{"compound": "α-Al2O3", "space_group": "R-3c", "system": "cobalt atom occupying an aluminum lattice site, charge -2, spin 1, about C3 symmetry, nucleus: Al with 6 O at 1.77 to 2.02 Å, 3.18 Å from the atom with the most spin, mean of 3 alike", "method": "r2SCAN on HSE06 geometries", "²⁷Al CQ [MHz]": -6.02, "integrated spin magnetization in the atom's Voronoi volume [electrons]": 0.000}